{"formula": "ordered Hf0.5Zr0.5O2", "sg": "No. 7", "case": "Co hopping between interstitial positions, an ordered alloy, path: the lowest for long-range travel along one line, charge +3", "xc": "r²SCAN", "remark": "a change of spin could lower the barrier; a rival form or path lies close; the supercell may bias an open shell's anisotropy; not checked against measurements", "lowest principal value of the elastic dipole difference, saddle point minus orientation-averaged ground state (positive = expansive) [eV]": -9.6, "middle eigenvalue of ΔP = P_saddle − ⟨P_ground state⟩, with ⟨ ⟩ the average over orientations (positive for lattice expansion) [eV]": 1.4, "largest principal value of the saddle-point elastic dipole tensor relative to the orientationally averaged ground-state dipole tensor (positive for lattice expansion) [eV]": 8.8}
{"formula": "cubic BAs", "sg": "F-43m", "case": "Mg migration by the interstitial mechanism, path: the lowest for long-range travel, charge +2", "xc": "GGA-PBEsol", "remark": "not checked against measurements", "lowest principal value of the elastic dipole difference, saddle point minus orientation-averaged ground state (positive = expansive) [eV]": -5.7, "middle eigenvalue of ΔP = P_saddle − ⟨P_ground state⟩, with ⟨ ⟩ the average over orientations (positive for lattice expansion) [eV]": 7.8, "largest principal value of the saddle-point elastic dipole tensor relative to the orientationally averaged ground-state dipole tensor (positive for lattice expansion) [eV]": 7.8}
{"formula": "monoclinic ZrO2", "sg": "P21/c", "case": "F migration by the vacancy mechanism, path: the lowest for long-range travel within one plane, on O's site, paired with a vacancy of O, charge +3", "xc": "GGA-PBEsol", "remark": "the pair may not be bound; a rival form or path lies close; not checked against measurements", "lowest principal value of the elastic dipole difference, saddle point minus orientation-averaged ground state (positive = expansive) [eV]": -8.1, "middle eigenvalue of ΔP = P_saddle − ⟨P_ground state⟩, with ⟨ ⟩ the average over orientations (positive for lattice expansion) [eV]": -1.7, "largest principal value of the saddle-point elastic dipole tensor relative to the orientationally averaged ground-state dipole tensor (positive for lattice expansion) [eV]": 1.5}
{"formula": "rock-salt TiC", "case": "diffusion of C-site N via C vacancies, path: the lowest for long-range travel", "xc": "GGA-PBEsol", "remark": "a rival form or path lies close; not checked against measurements", "lowest principal value of the elastic dipole difference, saddle point minus orientation-averaged ground state (positive = expansive) [eV]": 4.1, "middle eigenvalue of ΔP = P_saddle − ⟨P_ground state⟩, with ⟨ ⟩ the average over orientations (positive for lattice expansion) [eV]": 9.5, "largest principal value of the saddle-point elastic dipole tensor relative to the orientationally averaged ground-state dipole tensor (positive for lattice expansion) [eV]": 24.7}
{"formula": "monoclinic Ga2O3", "case": "P hopping between interstitial positions, path: the lowest for long-range travel along one line, charge +3", "xc": "HSE", "remark": "not checked against measurements", "lowest principal value of the elastic dipole difference, saddle point minus orientation-averaged ground state (positive = expansive) [eV]": -16.9, "middle eigenvalue of ΔP = P_saddle − ⟨P_ground state⟩, with ⟨ ⟩ the average over orientations (positive for lattice expansion) [eV]": -12.0, "largest principal value of the saddle-point elastic dipole tensor relative to the orientationally averaged ground-state dipole tensor (positive for lattice expansion) [eV]": -0.4}
{"formula": "α-GaN", "case": "diffusion of Ga-site La via Ga vacancies, path: the lowest for long-range travel within one plane, charge -3", "xc": "HSE", "remark": "a rival form or path lies close; not checked against measurements", "lowest principal value of the elastic dipole difference, saddle point minus orientation-averaged ground state (positive = expansive) [eV]": -4.7, "middle eigenvalue of ΔP = P_saddle − ⟨P_ground state⟩, with ⟨ ⟩ the average over orientations (positive for lattice expansion) [eV]": 2.7, "largest principal value of the saddle-point elastic dipole tensor relative to the orientationally averaged ground-state dipole tensor (positive for lattice expansion) [eV]": 12.3}
{"formula": "monoclinic HfO2", "sg": "P21/c", "case": "Br migration by the interstitial mechanism, path: the lowest for long-range travel within one plane, charge +1", "xc": "GGA-PBEsol", "remark": "a rival form or path lies close; not checked against measurements", "lowest principal value of the elastic dipole difference, saddle point minus orientation-averaged ground state (positive = expansive) [eV]": -10.3, "middle eigenvalue of ΔP = P_saddle − ⟨P_ground state⟩, with ⟨ ⟩ the average over orientations (positive for lattice expansion) [eV]": 11.0, "largest principal value of the saddle-point elastic dipole tensor relative to the orientationally averaged ground-state dipole tensor (positive for lattice expansion) [eV]": 23.9}
{"formula": "corundum (Al2O3)", "case": "Ca hopping between interstitial positions, path: the lowest for long-range travel, charge +2", "xc": "r²SCAN", "remark": "not checked against measurements", "lowest principal value of the elastic dipole difference, saddle point minus orientation-averaged ground state (positive = expansive) [eV]": -11.0, "middle eigenvalue of ΔP = P_saddle − ⟨P_ground state⟩, with ⟨ ⟩ the average over orientations (positive for lattice expansion) [eV]": -1.5, "largest principal value of the saddle-point elastic dipole tensor relative to the orientationally averaged ground-state dipole tensor (positive for lattice expansion) [eV]": 43.5}
{"formula": "CaF2-type CoSi2", "case": "diffusion of Co-site Cu via Co vacancies, path: the lowest for long-range travel", "xc": "r²SCAN", "remark": "a rival form or path lies close; not checked against measurements", "lowest principal value of the elastic dipole difference, saddle point minus orientation-averaged ground state (positive = expansive) [eV]": 2.3, "middle eigenvalue of ΔP = P_saddle − ⟨P_ground state⟩, with ⟨ ⟩ the average over orientations (positive for lattice expansion) [eV]": 6.1, "largest principal value of the saddle-point elastic dipole tensor relative to the orientationally averaged ground-state dipole tensor (positive for lattice expansion) [eV]": 7.8}
{"formula": "C-type Y2O3", "case": "diffusion of Y-site B via Y vacancies, path: the lowest for long-range travel, charge -3", "xc": "r²SCAN", "remark": "a rival form or path lies close; not checked against measurements", "lowest principal value of the elastic dipole difference, saddle point minus orientation-averaged ground state (positive = expansive) [eV]": -11.8, "middle eigenvalue of ΔP = P_saddle − ⟨P_ground state⟩, with ⟨ ⟩ the average over orientations (positive for lattice expansion) [eV]": 2.9, "largest principal value of the saddle-point elastic dipole tensor relative to the orientationally averaged ground-state dipole tensor (positive for lattice expansion) [eV]": 20.7}
{"formula": "alpha-quartz SiO2", "sg": "No. 154", "case": "Na hopping between interstitial positions, path: the lowest for long-range travel along one line, charge +1", "xc": "r²SCAN", "remark": "not checked against measurements", "lowest principal value of the elastic dipole difference, saddle point minus orientation-averaged ground state (positive = expansive) [eV]": -2.4, "middle eigenvalue of ΔP = P_saddle − ⟨P_ground state⟩, with ⟨ ⟩ the average over orientations (positive for lattice expansion) [eV]": 0.4, "largest principal value of the saddle-point elastic dipole tensor relative to the orientationally averaged ground-state dipole tensor (positive for lattice expansion) [eV]": 2.8}
{"formula": "hexagonal La2O3", "sg": "No. 164", "case": "diffusion of La-site Ga via La vacancies, path: the lowest for long-range travel within one plane, charge -3", "xc": "GGA-PBEsol", "remark": "a rival form or path lies close; not checked against measurements", "lowest principal value of the elastic dipole difference, saddle point minus orientation-averaged ground state (positive = expansive) [eV]": -3.9, "middle eigenvalue of ΔP = P_saddle − ⟨P_ground state⟩, with ⟨ ⟩ the average over orientations (positive for lattice expansion) [eV]": 2.0, "largest principal value of the saddle-point elastic dipole tensor relative to the orientationally averaged ground-state dipole tensor (positive for lattice expansion) [eV]": 10.8}
{"formula": "fcc Rh", "case": "diffusion of Rh-site Zr via Rh vacancies, path: the lowest for long-range travel", "xc": "RPBE", "remark": "the same calculation in PBEsol missed its lab check", "lowest principal value of the elastic dipole difference, saddle point minus orientation-averaged ground state (positive = expansive) [eV]": -2.5, "middle eigenvalue of ΔP = P_saddle − ⟨P_ground state⟩, with ⟨ ⟩ the average over orientations (positive for lattice expansion) [eV]": 3.6, "largest principal value of the saddle-point elastic dipole tensor relative to the orientationally averaged ground-state dipole tensor (positive for lattice expansion) [eV]": 13.3}
{"formula": "wurtzite AlN", "case": "diffusion of Al-site La via Al vacancies, path: the lowest for long-range travel within one plane, charge -3", "xc": "GGA-PBEsol", "remark": "not checked against measurements", "lowest principal value of the elastic dipole difference, saddle point minus orientation-averaged ground state (positive = expansive) [eV]": -8.0, "middle eigenvalue of ΔP = P_saddle − ⟨P_ground state⟩, with ⟨ ⟩ the average over orientations (positive for lattice expansion) [eV]": -4.8, "largest principal value of the saddle-point elastic dipole tensor relative to the orientationally averaged ground-state dipole tensor (positive for lattice expansion) [eV]": 15.4}
{"formula": "diamond (C)", "case": "Fe hopping between interstitial positions, path: the lowest for long-range travel, charge 0", "xc": "r²SCAN", "remark": "a rival form or path lies close; this method missed its lab check", "lowest principal value of the elastic dipole difference, saddle point minus orientation-averaged ground state (positive = expansive) [eV]": -22.8, "middle eigenvalue of ΔP = P_saddle − ⟨P_ground state⟩, with ⟨ ⟩ the average over orientations (positive for lattice expansion) [eV]": 18.3, "largest principal value of the saddle-point elastic dipole tensor relative to the orientationally averaged ground-state dipole tensor (positive for lattice expansion) [eV]": 18.3}
{"formula": "Cu", "sg": "Fm-3m", "case": "Nb migration by the vacancy mechanism, path: the lowest for long-range travel, on Cu's site, paired with a vacancy of Cu", "xc": "r²SCAN", "remark": "a rival form or path lies close; the same calculation in PBEsol missed its lab check", "lowest principal value of the elastic dipole difference, saddle point minus orientation-averaged ground state (positive = expansive) [eV]": -1.4, "middle eigenvalue of ΔP = P_saddle − ⟨P_ground state⟩, with ⟨ ⟩ the average over orientations (positive for lattice expansion) [eV]": 1.7, "largest principal value of the saddle-point elastic dipole tensor relative to the orientationally averaged ground-state dipole tensor (positive for lattice expansion) [eV]": 6.7}
{"formula": "zinc-blende GaAs", "case": "O hopping between interstitial positions, path: the lowest for long-range travel, charge 0", "xc": "GGA-PBEsol", "remark": "the same calculation in r2SCAN missed its lab check", "lowest principal value of the elastic dipole difference, saddle point minus orientation-averaged ground state (positive = expansive) [eV]": -2.4, "middle eigenvalue of ΔP = P_saddle − ⟨P_ground state⟩, with ⟨ ⟩ the average over orientations (positive for lattice expansion) [eV]": 1.2, "largest principal value of the saddle-point elastic dipole tensor relative to the orientationally averaged ground-state dipole tensor (positive for lattice expansion) [eV]": 2.0}
{"formula": "diamond cubic Si", "sg": "No. 227", "case": "Ta hopping between interstitial positions, path: the lowest for long-range travel, charge +1", "xc": "r²SCAN", "remark": "this method missed its lab check", "lowest principal value of the elastic dipole difference, saddle point minus orientation-averaged ground state (positive = expansive) [eV]": 2.3, "middle eigenvalue of ΔP = P_saddle − ⟨P_ground state⟩, with ⟨ ⟩ the average over orientations (positive for lattice expansion) [eV]": 5.8, "largest principal value of the saddle-point elastic dipole tensor relative to the orientationally averaged ground-state dipole tensor (positive for lattice expansion) [eV]": 15.4}
{"formula": "W", "sg": "No. 229", "case": "diffusion of W-site Al via W vacancies, path: the lowest for long-range travel", "xc": "r²SCAN", "remark": "the same calculation in PBEsol missed its lab check", "lowest principal value of the elastic dipole difference, saddle point minus orientation-averaged ground state (positive = expansive) [eV]": -3.8, "middle eigenvalue of ΔP = P_saddle − ⟨P_ground state⟩, with ⟨ ⟩ the average over orientations (positive for lattice expansion) [eV]": 3.9, "largest principal value of the saddle-point elastic dipole tensor relative to the orientationally averaged ground-state dipole tensor (positive for lattice expansion) [eV]": 5.8}
{"formula": "bcc Nb", "case": "diffusion of Nb-site Co via Nb vacancies, path: the lowest for long-range travel", "xc": "RPBE", "remark": "an unconfirmed saddle; the same calculation in PBEsol missed its lab check", "lowest principal value of the elastic dipole difference, saddle point minus orientation-averaged ground state (positive = expansive) [eV]": 1.7, "middle eigenvalue of ΔP = P_saddle − ⟨P_ground state⟩, with ⟨ ⟩ the average over orientations (positive for lattice expansion) [eV]": 4.1, "largest principal value of the saddle-point elastic dipole tensor relative to the orientationally averaged ground-state dipole tensor (positive for lattice expansion) [eV]": 4.1}
{"formula": "InGaZnO4", "sg": "No. 10", "case": "S hopping between interstitial positions, with its cations ordered, path: the lowest for long-range travel along one line, charge +2", "xc": "r²SCAN", "remark": "a rival form or path lies close; not checked against measurements", "lowest principal value of the elastic dipole difference, saddle point minus orientation-averaged ground state (positive = expansive) [eV]": -3.5, "middle eigenvalue of ΔP = P_saddle − ⟨P_ground state⟩, with ⟨ ⟩ the average over orientations (positive for lattice expansion) [eV]": 1.2, "largest principal value of the saddle-point elastic dipole tensor relative to the orientationally averaged ground-state dipole tensor (positive for lattice expansion) [eV]": 8.2}
{"formula": "beta-Si3N4", "sg": "P63/m", "case": "Sn migration by the interstitial mechanism, path: the lowest for long-range travel along one line, charge 0", "xc": "GGA-PBEsol", "remark": "not checked against measurements", "lowest principal value of the elastic dipole difference, saddle point minus orientation-averaged ground state (positive = expansive) [eV]": -2.3, "middle eigenvalue of ΔP = P_saddle − ⟨P_ground state⟩, with ⟨ ⟩ the average over orientations (positive for lattice expansion) [eV]": 0.0, "largest principal value of the saddle-point elastic dipole tensor relative to the orientationally averaged ground-state dipole tensor (positive for lattice expansion) [eV]": 0.0}
{"formula": "argutite (GeO2)", "case": "Mg hopping between interstitial positions, path: the lowest for long-range travel along one line, charge +2", "xc": "HSE", "remark": "not checked against measurements", "lowest principal value of the elastic dipole difference, saddle point minus orientation-averaged ground state (positive = expansive) [eV]": 0.3, "middle eigenvalue of ΔP = P_saddle − ⟨P_ground state⟩, with ⟨ ⟩ the average over orientations (positive for lattice expansion) [eV]": 2.5, "largest principal value of the saddle-point elastic dipole tensor relative to the orientationally averaged ground-state dipole tensor (positive for lattice expansion) [eV]": 2.5}
{"formula": "Ag", "sg": "No. 225", "case": "Ag vacancy hopping, path: a nearest-neighbour hop", "xc": "r²SCAN", "remark": "the same calculation in PBEsol missed its lab check", "lowest principal value of the elastic dipole difference, saddle point minus orientation-averaged ground state (positive = expansive) [eV]": 0.0, "middle eigenvalue of ΔP = P_saddle − ⟨P_ground state⟩, with ⟨ ⟩ the average over orientations (positive for lattice expansion) [eV]": 0.6, "largest principal value of the saddle-point elastic dipole tensor relative to the orientationally averaged ground-state dipole tensor (positive for lattice expansion) [eV]": 5.2}